* Rh (space group No. 225), migration of a substitutional W impurity atom into a neighboring V_Rh, jump vector (0, 0.5, 0.5) in fractional coordinates, jump length 2.69 Å: PBEsol + a wind-force scattering model (remark: the same calculation in r2SCAN missed its lab check; its sign is often wrong in transition metals) electron-wind parameter K = ρZ_wind for I ∥ jump vector, counted negative when the wind drives the atom along the electron flow 127 micro-ohm cm
* gas-phase reaction TaCl4(OEt) → TaCl4 + OEt: a collision-limit estimate on r2SCAN-D4//PBE0-D3(BJ) (remark: not checked against measurements) upper limit of log10 k∞ (k∞ in s⁻¹) at 200 °C -22.5, upper limit of log10 k∞ (k∞ in s⁻¹) at 300 °C -15.1, upper limit of log10 k∞ (k∞ in s⁻¹) at 400 °C -10.0
* CH₂CC(a) → CHCC(a) + H(a) on the Ru(10-15) facet: harmonic transition-state theory on optB88-vdW//rev-vdW-DF2 (remark: the same calculation in rev-vdW-DF2 missed its lab check on barriers) decadic logarithm of the forward rate coefficient in s⁻¹ at 200 °C 4.7, decadic logarithm of the forward rate coefficient in s⁻¹ at 300 °C 6.3, decadic logarithm of the forward rate coefficient in s⁻¹ at 400 °C 7.4, log10 of the site-normalized backward rate constant in s⁻¹ at unit coverages, 300 °C 6.4
* H-terminated Ge(100)-(2×1) (one H per dimer atom), etch step (*Ge)2(*GeH)GeH + HF(g) + NH3(g) → (*Ge)2(*GeH)GeF + H2(g) + NH3(g) (HF replacing H, with NH3 as the proton's relay), simulation box with 1.28 nm² in-plane area: HSE06-D3(BJ)//r2SCAN+rVV10 (remark: not checked against measurements) combined adsorption energy E_ads of both molecules in the pre-reaction complex (negative if favourable) -0.92 eV, reaction energy from separated reactants to separated products -0.21 eV, reaction energy ΔE_r (free reactants to adsorbed products, desorption excluded) -0.70 eV, energy required to desorb both gaseous products 0.49 eV
* reaction CpH* → (Cp)* + H* on Si-terminated tetragonal MoSi2(112): rev-vdW-DF2 length of the breaking C-H bond in the transition state 1.63 Å, imaginary frequency of the transition state (magnitude, rigid slab) 607 1/cm, q_ads(TS), net Bader charge -1.10 e, ΔZPE‡ (forward) -0.18 eV
* oxygen vacancy in amorphous Ga–Zn–O (Ga:Zn = 1:1), realization no. 4 of the 162-atom cell: HSE06 (relaxed in HSE06) (remark: a learned potential made the glass; not checked against measurements; the RPA puts such levels lower in energy; corrected for the glass's own relaxation) E_c − E(+2/0), lowest-energy site for each charge state 0.12 eV
* the gas-phase dissociation SiF3(NCO) → SiF3 + NCO: r2SCAN-D4//ωB97X-D3(BJ) (remark: not checked against measurements) bond dissociation energy D_0 5.27 eV
* amorphous In2O3, In atom (bonded to 6 O at 2.10 to 2.40 Å), defect-free, quenched sample 3: r2SCAN with semicore states (remark: such values missed their lab check, which had only other elements; a learned potential made the glass) ¹¹⁵In NQCC (C_Q) -224 MHz
* a-InGaZnO (In:Ga:Zn = 4:1:1), O atom (bonded to 3 In and 1 Zn at 1.89 to 2.21 Å), defect-free, melt-quenched sample 3: LAK on r2SCAN geometries (remark: such values missed their lab check; a learned potential made the glass; the sign means little, as η is near 1) ¹⁷O C_Q -2.28 MHz
* InGaZnO₄ in the R3m structure with 25% Sn occupancy of the Ga positions (dopant density 3.1×10²¹ cm⁻³), Ga/Zn layer-ordered crystal, periodic neutral dopants, pristine r2SCAN cell, no SOC: TASK on r2SCAN geometries (remark: the same calculation in HSE06 missed its lab check) c-axis optical effective mass of the undoped host at the same electron density in the rigid-band approximation 1.07 m0, m*_opt ⊥ c (undoped host, rigid bands, same n) 0.549 m0
* amorphous indium gallium oxide with an atomic In:Ga ratio of 1:1, O atom (of those within 4 Å) whose 1s level changes most at interstitial H (charge -1): r2SCAN ΔSCF (remark: not checked against measurements; a learned potential made the glass; without the cell's charged background, about 0.2 eV higher per unit of positive charge; some sites include a lasting rearrangement of the glass; most sites probably have a lower form) O 1s XPS binding-energy shift from the element's mean in the defect-free film (16-site average) -0.19 eV, O 1s core-level shift (CLS) from the mean O 1s BE of the defect-free film, minimum across 16 sites -0.78 eV, O 1s chemical shift with respect to the average O 1s binding energy in the defect-free film, highest of 16 sites 0.58 eV, average O 1s binding energy of the 5 sites bonded to 2 In and 1 Ga minus the average for O in the defect-free film -0.42 eV, average O 1s binding energy of the 6 sites bonded to 1 In and 2 Ga minus the average for O in the defect-free film -0.01 eV
* gas-phase dissociative ionization e⁻ + Hf(NMe2)3(OEt) → Hf(NMe2)3 + OEt⁺ (rearranged) + 2 e⁻: PBE0-D3(BJ)//ωB97X-D3(BJ) (remark: not checked against measurements) E_th (thermochemical, 0 K) 11.44 eV
* HfO2 (space group Pca21), Ta on Hf's site, net spin 1 μB at charge -2 and 0 μB at charge -3, in a metastable form at charge -3: r2SCAN (remark: one charge is never the lowest (negative U); such values missed their lab check) Franck–Condon energy E_FC in final charge state -2, from the ground-state geometry of initial charge state -3 1.15 eV, Huang–Rhys factor in charge state -2, starting from the geometry of charge state -3 44, ħω_eff, charge state q = -2, along the -2/-3 configuration coordinate 21 meV, Franck–Condon energy E_FC in final charge state -3, from the ground-state geometry of initial charge state -2 0.95 eV, Huang–Rhys factor in charge state -3, starting from the geometry of charge state -2 45, ħω_eff, charge state q = -3, along the -2/-3 configuration coordinate 16 meV
* aqueous cleavage of the Si-O bond of Si(OH)2F-OSi(OH)3 (a cluster model of SiO2) by water (helped by acetic acid), plus 3 explicit H2O, etchant conc. 1 M, proceeding associatively: LC-ωPBE-D3(BJ)/SMD//B3LYP-D4 (remark: this method missed its lab check) G(reactant complex) − G(separated reactants) at 25 °C 0.6 kJ/mol, activation free energy from the separated reactants to the first transition state (Si–O bond formation) at 25 °C 36.8 kJ/mol, free-energy difference at 25 °C (first intermediate, an adduct, minus separated reactants) 30.5 kJ/mol, free energy at 25 °C of the second activated complex (2 hydrogen transfers) relative to the sum of the individual reactant free energies 51.4 kJ/mol, G_rel of intermediate 2 (adduct, 25 °C, reference: reactants at infinite separation) 45.8 kJ/mol, Gibbs free energy of TS3 (Si-O bond cleavage) relative to the separated reactants at 25 °C 52.3 kJ/mol
* amorphous SiO₂ with one added Ca atom, charge state +1, averaged over the lowest-energy site in each cell: r2SCAN (remark: a learned potential made the glass) Ca Bader charge 1.54 e, spin moment of the whole cell (N↑ − N↓) 1 Bohr magnetons
* the reaction SiH3N(C(CH3)(NCH3))(CH3)* → Me-amd* + SiH3* on Co/Si-terminated CoSi(100), Me-amd: N,N'-dimethylacetamidinate: r2SCAN+rVV10//rev-vdW-DF2 (remark: the same calculation in rev-vdW-DF2 missed its lab check; it probably has a faster way to split; only an estimate, as no saddle converged; the slab's lower magnetic state isn't used) forward barrier E_a,fwd, referenced to the adsorbed reactant 0.12 eV, energy of the activated complex relative to the reactant in the gas phase -2.95 eV
* WCl₅ + SiH₃Cl abstraction channel of the gas-phase WCl₆ + SiH₃ reaction: ωB97X-D3(BJ) q_Hirshfeld(W) in product 1 0.51 e, Si-Cl bond length in the second product (bond formed by the reaction) 2.05 Å, Si-Cl Mayer BO (bond formed, product 2) 1.13, Hirshfeld charge on Si in the second product 0.34 e
* SnZn₂O₄ (space group No. 91), Ga_Zn, Wyckoff 4a site, 6-fold coordinated by O, mean neighbour distance 2.13 Å: DD-RSH-CAM Ga–O nearest-neighbour bond length for charge +1 1.95 Å, Ga displacement from the ideal lattice site, charge state +1 0.04 Å
* fluorosilicate glass (SiOF) with 7% F (modelled as Si36F8O68), reaction Si-F + H2O → Si-OH + HF of one molecule with one Si-F bond, at one 1.59 Å bond picked for a low transition state, with the attacked Si bonded to 1 F and 3 O, and the leaving F to 1 Si: r2SCAN on r2SCAN+rVV10 geometries (remark: not checked against measurements; the glass is a bond-switching model) initial-state energy (molecule next to the bond) referenced to the free gas and the bare glass -0.25 eV
* c-Ge (Fd-3m) at a substitutional P doping level of 2.0×10²⁰ cm⁻³ (atomic fraction 0.463%), periodic dopants in charge state q = 0, undoped lattice parameters from r2SCAN, w/o SOC, CB edge taken as E_c(L): LAK on r2SCAN geometries (remark: the same calculation in HSE06 missed its lab check; the sampled k-points may miss some valleys) upward shift of the absorption onset energy (pristine host, same electron density, uniform neutralising background) 0.168 eV, optical effective mass of the undoped host with the same number of electrons added in a jellium background 0.151 m0, intraband plasma frequency of the pure host at equal electron doping with a homogeneous neutralizing background 1.36 eV
* WSi₂ (space group No. 139), oxygen displaced off-center from the silicon lattice site: PBEsol (remark: not checked against measurements) relative formation energy of O (most stable site = 0) under extreme W-rich conditions, at which a native defect forms at no energy cost 0.00 eV, relative formation energy of O (most stable site = 0) under extreme Si-rich conditions, at which a native defect forms at no energy cost 4.48 eV, formation energy above that of the most favorable O site, for chemical potentials at the middle of their allowed range 0.54 eV
* gas-phase dissociative ionization e⁻ + AsH2(NMe2) → AsH2 + NMe2⁺ + 2 e⁻: r2SCAN-D4//ωB97X-D3(BJ) (remark: not checked against measurements; a ground state's spin is unsure; the ion is taken intact, though it has a lower isomer) E_th (thermochemical, 0 K) 10.63 eV
* Ru at the Mo(110)/α-Al₂O₃(0001) coincidence interface with Al-terminated α-Al₂O₃, substitutional at the most loosely packed Mo site, 0.77 nm² per solute, 11:4 supercell matching, rotation 7.1°, in-plane strain in Al₂O₃ of 2.4% and -3.9%: r2SCAN (remark: not checked against measurements; an idealized interface, with no sites tried inside the Al2O3; the cell's two interfaces act on each other across the thin layer) segregation energy from substitutional solution in bulk molybdenum (negative when the solute is bound) -0.30 eV
* sapphire (Al₂O₃), Vac_O–C_O complex, charge +1, spin 1/2, about C1 symmetry, nucleus: Al with 4 O at 1.77 to 2.03 Å and 1 C at 1.87 Å, 1.87 Å from the atom with the most spin: DD-PBE0 on HSE06 geometries aluminum-27 nuclear quadrupole coupling eQV_zz/h -17.0 MHz, ∫(ρ↑ − ρ↓) dV over the atom's Voronoi cell 0.005 electrons
* unsupported (011) nanosheet comprising 8 cationic layers of m-ZrO₂ (P21/c), 3 O removed per 38 Å² of each surface, with 2 F added in place of each: r2SCAN+rVV10 (remark: not checked against measurements) E_surf (mean of both faces, relative to the crystal and free HF and H2O at 0 K) -0.83 J/m², energy above the monoclinic bulk (space group P21/c), with HF and H₂O referenced to the free molecules at 0 K -245.9 meV per cation, surface reaction energy for HF on the bare film, per O swapped for 2 F with H₂O eliminated (negative if downhill) -2.077 eV, absolute electrostatic potential energy difference between the vacuum regions on either side of the slab 0.00 eV, ionization potential change ΔI compared with the bare slab (bulk valence band top to vacuum level, both faces averaged) 3.35 eV
* the aqueous cleavage of the In-O bond of In(OH)2(H2O)-OSn(OH)3 (a cluster model of an oxide of In, Ga, Zn or Sn, such as IGZO or ITO) by acid hydrolysis with H3O⁺, 3 further explicit waters, etchant at 1 mol/L, hydrolysis: LC-ωPBE-D3(BJ)/SMD//B3LYP-D4 (remark: this method missed its lab check; the metal has fewer neighbors than in many solids, so may react far more easily than its film; the metal may hold too few waters; ωB97M-V's barriers on metals are below measured ones; forms with a further bridge, which can be much lower, were left out) activation free energy at 25 °C (largest rise from the reactants or any earlier minimum) 51.4 kJ/mol, decadic logarithm of the Eyring–Polanyi rate per bond in s⁻¹ at 25 °C with etchant at 1 mol dm⁻³ 3.8
* SiH3(NMe2) adsorbed on bare Si(100), with buckled dimers (p(2×2)), coverage 0.85 × 10¹⁴ cm⁻², molecular state: r2SCAN+rVV10 (remark: this method missed its lab check; at best metastable, as a reacted form is lower in r2SCAN+rVV10) ΔE_ads (negative means binding) -1.80 eV
* amorphous In-Ga-Zn oxide (In:Ga:Zn = 4:2:3), O atom (bonded to 1 In and 2 Zn; 3.91 Å from the defect) at an O vacancy holding one H (charge +1; as H on metal; the missing O was bonded to 2 In and 2 Zn; nearest metals In at 2.0 Å, Zn at 2.2 Å, In at 2.3 Å, Zn at 2.6 Å and In at 3.4 Å): HSE06 on r2SCAN geometries (remark: such values missed their lab check; a learned potential made the glass) ¹⁷O C_Q 5.16 MHz
* InGaZnO₄ in the amorphous state, Zn atom (bonded to 4 O; 2.56 Å from the defect) at an O vacancy holding two H (charge 0; as two H on metals; the missing O was bonded to 3 In and 1 Zn; nearest metals In at 1.8 Å, Zn at 2.0 Å, In at 2.2 Å, In at 2.6 Å and Ga at 3.5 Å): r2SCAN (remark: such values missed their lab check; a learned potential made the glass; includes a lasting rearrangement of the glass) ⁶⁷Zn NQCC (C_Q) 41.0 MHz, asymmetry η_Q of the quadrupole coupling tensor 0.77
* amorphous indium gallium oxide with an atomic In:Ga ratio of 1:5, Ga atom (bonded to 5 O; 3.87 Å from the defect) at interstitial H (charge -1; as H on metal; nearest metals Ga at 1.5 Å, Ga at 2.5 Å, In at 2.5 Å, Ga at 3.0 Å and Ga at 3.2 Å): LAK on r2SCAN geometries (remark: such values missed their lab check; a learned potential made the glass; usually not the lowest form at this charge; includes a lasting rearrangement of the glass) C_Q (e²qQ/h) of ⁷¹Ga -22.1 MHz
* SiClCH₂CHCH₂* ⟶ SiCH₂CHCH₂* + Cl* at the Si-terminated (011) facet of RhSi (MnP structure type, lattice constants b < a < c): r2SCAN+rVV10//rev-vdW-DF2 (remark: not checked against measurements) energy of reaction with all species adsorbed separately -0.03 eV
* AgPt₅Si (space group No. 123), r2SCAN-relaxed structure: r2SCAN with spin–orbit coupling + Boltzmann transport with a constant relaxation time (remark: the same calculation in r2SCAN missed its lab check on Hall coefficients for a constant mean free path; the mean Hall coefficient's sign depends on the scattering that is assumed; may not be converged) weak-field ordinary Hall coefficient at 295 K with the magnetic field along the a axis -1.10 ×10⁻¹⁰ m³/C, weak-field ordinary Hall constant at 295 K for a c-axis field (positive if hole-like) -1.11 ×10⁻¹⁰ m³/C, directional mean of the ordinary Hall coefficient for ω_cτ ≪ 1 at 295 K (R_H < 0 for electrons) -1.11 ×10⁻¹⁰ m³/C